DFT results

RhBi3 (space group Im-3) was studied in DFT-PBE, where its E_f equals -0.14 eV atom⁻¹.
Within the learned potential PET-MAD, at its own relaxed structure and not DFT's, Hf3Ta3W2Te4 (space group P4mm) is found to have a MLIP-relaxed volume of 22.09 Å3/atom, a ML-potential energy of formation for structures optimised with the same potential of -0.379 eV atom⁻¹ and a machine-learned force field energy above the hull of competing phases at MLFF-optimised geometries of 174 meV atom⁻¹.
Within r²SCAN+rVV10, BiZnPd2O6 (space group Cccm) is found to have a density of 8.13 g/cc, an energy above the convex hull of competing phases of 73 meV atom⁻¹, an atomization energy per atom of 3.98 eV atom⁻¹ and a DOS at the Fermi level of 0.39 per eV per atom.
B4C3 (space group I-43d) was studied in DFT-r2SCAN, where its calculated lowest direct bandgap equals 0.71 eV.
Within r²SCAN+U, Mn6V2O11 (space group P-1) is found to have a net magnetic moment μ of 0.00 μ_B/atom.
SrZnBiH (space group P3m1) was studied in DFT-HSE06, where its calculated lowest direct bandgap equals 1.07 eV, its density equals 6.65 g/cc and its energy above the convex hull of competing phases equals -68 meV atom⁻¹.
Cs2LiScI6 (space group R-3m) was studied in DD-r²SCANH with spin-orbit coupling, where its Eg^dir − Eg (DD-r2SCANH) equals 0.00 eV.
Rb2Sc9Se9 (space group I4/mmm) was studied in the learned potential PET-MAD, at its own relaxed structure and not DFT's, where its MLIP-relaxed volume equals 24.48 Å3/atom, its ML-potential energy of formation for structures optimised with the same potential equals -1.596 eV atom⁻¹ and its machine-learned force field energy above the hull of competing phases at MLFF-optimised geometries equals 78 meV atom⁻¹.